First-principles data

| crystal | system | method | remark | result |
|---|---|---|---|---|
| (101)-oriented α-cristobalite SiO₂ with 4.9 × 10¹⁴ surface OCH₃ groups/cm² | surface O atom (bonded to Si, and to Si of the adsorbate; 0.8 Å below the adsorbate-free surface's top heavy atom) beside reacted SiMe3(NMe2) (split into C3H9Si (on O) and C3H9N (with CH3 from the slab, with no bond to the surface)), adsorbed at an areal density of 0.61/nm² | PBEsol ΔSCF on r2SCAN+rVV10 geometries | its lab check passed, but had no case like this; other products may be lower | core-level O 1s binding energy (from the vacuum level of the adsorbate-free surface, calibrated to one measured line) 536.49 eV; core-level O 1s binding-energy shift (relative to the substrate's own line) -0.37 eV |
| amorphous Al2O3 with 7.2 F per nm² | O atom (bonded to C) of intact adsorbed CO2, coverage 0.90 per nm² | r2SCAN ΔSCF on r2SCAN+rVV10 geometries | its lab check passed, but had no case like this; one small patch, and a learned potential made the glass; the surface is metastable, as it has a lower form; less sure, as electrons probably drifted into a level that the hole pulls down | core-level O 1s binding energy (from the vacuum level of the adsorbate-free surface, calibrated to one measured line) 542.37 eV; core-level O 1s binding-energy shift (relative to the substrate's own line) 4.65 eV; final-state (screening) part of the O 1s shift (relative to the substrate's own line) 1.52 eV |
| amorphous Al2O3 between W(110) electrodes with 6.2 more O per nm² | O atom (bonded to 1 Si at 1.66 Å and 3 Al at 1.96 to 2.05 Å; bonded to the added Si; 3.2 Å into the amorphous Al2O3 from the electrode's outer plane) at Si on Al's site (3.1 Å into the amorphous Al2O3 from the electrode's outer plane) in a stack | LAK ΔSCF on r2SCAN geometries | atoms' shifts narrowly missed their lab check; one small model of the interface; the stack has a lower, rebuilt form; includes a wider rearrangement of the stack; the oxide's binding energies are probably too high | core-level O 1s binding energy (from the Fermi level, calibrated to one measured line) 533.19 eV |
| amorphous SiO2 between Ru(0001) electrodes with 1.1 more O per nm² | O atom (bonded to 1 Si at 1.60 Å and 1 Ti at 1.82 Å with an angle of 155°; bonded to the added Ti; 3.8 Å into the amorphous SiO2 from the electrode's outer plane) at Ti on Si's site (2.6 Å into the amorphous SiO2 from the electrode's outer plane) in a stack | PBEsol ΔSCF on r2SCAN geometries | atoms' shifts narrowly missed their lab check; one small model of the interface; the oxide's binding energies are probably too high | core-level O 1s binding energy (from the Fermi level, calibrated to one measured line) 530.84 eV |
| AlN(10-10), with one OH on each top Al and one H on each top N | surface O atom (bonded to Al, and to Ti of the adsorbate; level with the adsorbate-free surface's top heavy atom) beside the adsorbed product of the step O-H* + Ti(NMe2)4 → O-Ti(NMe2)3* + HNMe2, coverage 1.08 per nm² | PBEsol ΔSCF on r2SCAN+rVV10 geometries | its lab check passed, but had no case like this; the surface is metastable, as it has a lower form; the product may have lower forms | core-level O 1s binding energy (from the vacuum level of the adsorbate-free surface, calibrated to one measured line) 535.01 eV |
| Si₃N₄(0001) (β phase, OH: 6.0 nm⁻², NH: 6.0 nm⁻²) | surface O atom (bonded to Si; accepting 3 H bonds from N; level with the adsorbate-free surface's top heavy atom) beside reacted Ta(NMe2)5 (turned into C10H31N5Ta (with H from the slab, with no bond to the surface)), adsorbed at an areal density of 0.67/nm² | HSE06 ΔSCF on r2SCAN+rVV10 geometries | its lab check passed, but had no case like this; the surface is metastable, as it has a lower form; other products may be lower | core-level O 1s binding energy (from the vacuum level of the adsorbate-free surface, calibrated to one measured line) 534.93 eV |
| clean Cu(100) | O atom (bonded to Mo, and to 2 Cu of the surface) of intact adsorbed MoO2Cl2, adsorbed at an areal density of 0.99/nm² | PBEsol ΔSCF on r2SCAN+rVV10 geometries | its lab check passed, but had no case like this; at best metastable, as a reacted form is lower | core-level O 1s binding energy (from the Fermi level, calibrated to one measured line) 530.74 eV |
| bare Pd(111) | O atom (bonded to Ru) of intact adsorbed RuO4, coverage 0.95 per nm² | r2SCAN ΔSCF on r2SCAN+rVV10 geometries | its lab check passed, but had no case like this; a charge-transfer final state, so the main line may lie higher | core-level O 1s binding energy (from the Fermi level, calibrated to one measured line) 528.92 eV |
| clean m-HfO₂(1̄11) | O atom (bonded to C, and to Hf of the surface; O-C 1.27 Å, O-surface Hf 2.17 Å) of intact adsorbed W(CO)6, adsorbed at an areal density of 0.76/nm² | r2SCAN ΔSCF on r2SCAN+rVV10 geometries | its lab check passed, but had no case like this | core-level O 1s binding energy (from the vacuum level of the adsorbate-free surface, calibrated to one measured line) 536.50 eV; core-level O 1s binding-energy shift (relative to the substrate's own line) 1.02 eV; initial-state part of the O 1s shift (relative to the substrate's own line) 0.40 eV; final-state (screening) part of the O 1s shift (relative to the substrate's own line) 0.62 eV |
| clean Pt(111) | O atom (bonded to 3 Pt of the surface) of the adsorbed product of the step OH* → O* + H* (earlier: OH is adsorbed alone), adsorbed at an areal density of 0.94/nm² | RPBE ΔSCF on r2SCAN+rVV10 geometries | the program warned about the relaxation's electronic state; the product may have lower forms | core-level O 1s binding energy (from the Fermi level, calibrated to one measured line) 530.05 eV |
| Si0.5Ge0.5(100)-(2×1), with one Cl on each dimer atom | O atom (in O3Ru; bonded to Ru, and to Si of the surface) of reacted RuO4 (split into O2Ru (on Ge and Si), O (on Ge and Si) and O (on Si)), coverage 0.82 per nm² | r2SCAN ΔSCF on r2SCAN+rVV10 geometries | its lab check passed, but had no case like this; one random arrangement of the alloy; other products may be lower | core-level O 1s binding energy (from the vacuum level of the adsorbate-free surface, calibrated to one measured line) 536.19 eV |
| a-InGaZnO₄ with OH coverage of 6.9 nm⁻² | O atom (in a molecule with no bond to the surface; bonded to C; one of 6 alike) of intact adsorbed Mo(CO)6, adsorbed at an areal density of 0.86/nm² | HSE06 ΔSCF on r2SCAN+rVV10 geometries | its lab check passed, but had no case like this; one small patch, and a learned potential made the glass; the surface is metastable, as it has a lower form | core-level O 1s binding energy (from the vacuum level of the adsorbate-free surface, calibrated to one measured line) 538.74 eV; core-level O 1s binding-energy shift (relative to the substrate's own line) 4.21 eV |
| hydroxyl-terminated hexagonal La₂O₃(0001) with a surface OH density of 10.0 nm⁻² | surface O atom (bonded to 4 La; 3.4 Å below the adsorbate-free surface's top heavy atom) beside reacted ClF3 (split into ClF2 (on La) and F (on La)), adsorbed at an areal density of 0.83/nm² | PBEsol ΔSCF on r2SCAN+rVV10 geometries | its lab check passed, but had no case like this; one of several forms of this termination; the surface is metastable, as it has a lower form; other products may be lower; a little less sure, as it converged slowly | core-level O 1s binding energy (from the vacuum level of the adsorbate-free surface, calibrated to one measured line) 532.04 eV |
| W(110)/m-HfO₂(010)/W(110) MIM structure with 5.6 added oxygen atoms per nm² | O atom (bonded to 2 Hf at 1.95 to 1.99 Å and 1 W at 2.15 Å; 2.0 Å from the defect's centre; 2.2 Å into the monoclinic HfO2(010) from the electrode's outer plane) at an O vacancy (3.9 Å into the monoclinic HfO2(010) from the electrode's outer plane) in a stack | PBEsol ΔSCF on r2SCAN geometries | atoms' shifts narrowly missed their lab check; one small model of the interface; includes a wider rearrangement of the stack; the oxide's binding energies are probably too high | core-level O 1s binding energy (from the Fermi level, calibrated to one measured line) 530.95 eV |
| TiO₂(101) (anatase, clean surface) | surface O atom (bonded to 2 Ti, and to Ta of the adsorbate; 0.1 Å above the adsorbate-free surface's top heavy atom) beside intact adsorbed TaCl5, adsorbed at an areal density of 0.86/nm² | HSE06 ΔSCF on r2SCAN+rVV10 geometries | its lab check passed, but had no case like this | core-level O 1s binding energy (from the vacuum level of the adsorbate-free surface, calibrated to one measured line) 536.26 eV; core-level O 1s binding-energy shift (relative to the substrate's own line) 0.61 eV |
| bare C54-TiSi2(001) | O atom (bonded to C and Ti, and to Ti of the surface; one of 2 alike) of intact adsorbed Ti(OiPr)4, coverage 0.64 per nm² | PBEsol ΔSCF on r2SCAN+rVV10 geometries | its lab check passed, but had no case like this; the thin slab distorts; the surface is metastable, as it has a lower form | core-level O 1s binding energy (from the Fermi level, calibrated to one measured line) 531.45 eV |
| Si(100)-2×1 surface saturated with H–Si–Si–OH dimers, all oriented the same way within a row | surface O atom (bonded to H, and to Ti of the adsorbate; accepting an H bond from O; 0.8 Å above the adsorbate-free surface's top heavy atom) beside reacted Ti(OMe)4 (turned into C4H13O5Ti (with OH from the slab, on Si)), adsorbed at an areal density of 0.85/nm² | PBEsol ΔSCF on r2SCAN+rVV10 geometries | its lab check passed, but had no case like this; the surface is metastable, as it has a lower form; other products may be lower | core-level O 1s binding energy (from the vacuum level of the adsorbate-free surface, calibrated to one measured line) 535.67 eV |
| hydroxylated monoclinic ZrO2(-111), with 4.5 bridging OH per nm² | surface O atom (bonded to Zr, and to B of the adsorbate; accepting an H bond from O; 0.3 Å above the adsorbate-free surface's top heavy atom) beside the adsorbed product of the step O-H* + BCl3 → O-BCl2* + HCl, coverage 0.75 per nm² | PBEsol ΔSCF on r2SCAN+rVV10 geometries | its lab check passed, but had no case like this; the product may have lower forms | core-level O 1s binding energy (from the vacuum level of the adsorbate-free surface, calibrated to one measured line) 534.99 eV; core-level O 1s binding-energy shift (relative to the substrate's own line) 0.16 eV |
| amorphous Al2O3 between Pt(111) electrodes | O atom (bonded to 2 Al at 1.66 to 1.70 Å with an angle of 145°; 4.0 Å into the amorphous Al2O3 from the electrode's outer plane) in a stack | PBEsol ΔSCF on r2SCAN geometries | atoms' shifts narrowly missed their lab check; one small model of the interface; the oxide's binding energies are probably too high | core-level O 1s binding energy (from the Fermi level, calibrated to one measured line) 529.75 eV |
| hydroxylated (0001) surface of wurtzite ZnO with 5.6 bridging OH groups per nm² | surface O atom (bonded to H and Zn, and to Al of the adsorbate; 0.7 Å above the adsorbate-free surface's top heavy atom) beside reacted AlMe3 (split into C2H6Al (on O) and CH3 (on Zn)), adsorbed at an areal density of 0.92/nm² | PBEsol ΔSCF on r2SCAN+rVV10 geometries | its lab check passed, but had no case like this; the slab has an unscreened polarization field; the slab's own field lowers the top's lines by roughly 0.2 eV against the substrate's; other products may be lower | core-level O 1s binding energy (from the vacuum level of the adsorbate-free surface, calibrated to one measured line) 535.25 eV; core-level O 1s binding-energy shift (relative to the substrate's own line) 1.72 eV |
| bare zinc-blende ZnS(110) | O atom (bonded to H and C; donating an H bond to O) of intact adsorbed acetylacetone (enol), coverage 0.82 per nm² | PBEsol ΔSCF on r2SCAN+rVV10 geometries | its lab check passed, but had no case like this | core-level O 1s binding energy (from the vacuum level of the adsorbate-free surface, calibrated to one measured line) 539.15 eV |
| clean Ir(111) | O atom (bonded to W, and to Ir of the surface) of intact adsorbed WOCl4, adsorbed at an areal density of 0.98/nm² | r2SCAN ΔSCF on r2SCAN+rVV10 geometries | its lab check passed, but had no case like this; partly dissociated, with a bond stretched by over 18%; at best metastable, as a reacted form is lower | core-level O 1s binding energy (from the Fermi level, calibrated to one measured line) 530.23 eV |
| clean (100) surface of germanium with p(2×2) ordering of buckled dimers | O atom (bonded to C, and to Ge of the surface) of intact adsorbed CF3COOH, adsorbed at an areal density of 0.78/nm² | HSE06 ΔSCF on r2SCAN+rVV10 geometries | - | core-level O 1s binding energy (from the vacuum level of the adsorbate-free surface, calibrated to one measured line) 535.61 eV |
| pristine Cu₂O (111) facet | surface O atom (bonded to H and 3 Cu; donating an H bond to O; 0.2 Å below the adsorbate-free surface's top heavy atom) beside reacted CF3COOH (split into C2F3O2 (on Cu) and H (on O)), adsorbed at an areal density of 0.81/nm² | HSE06 ΔSCF on r2SCAN+rVV10 geometries | its lab check passed, but had no case like this; another termination may be more stable; the surface is metastable, as it has a lower form; includes a rearrangement of the slab; other products may be lower | core-level O 1s binding energy (from the vacuum level of the adsorbate-free surface, calibrated to one measured line) 537.03 eV; core-level O 1s binding-energy shift (relative to the substrate's own line) 1.36 eV |